{"formula": "tetragonal diplatinum silicide", "case": "neutral vacancy on the Pt sublattice (VPt), 24-atom supercell", "xc": "PBE", "DOS near E_F (about ±0.4 eV) [states/eV per atom]": 0.310}
{"formula": "Heusler NbRu₂Al(110) surface", "case": "6.5 Å thick film", "xc": "PBEsol", "surface energy per unit area [J m-2]": 2.81}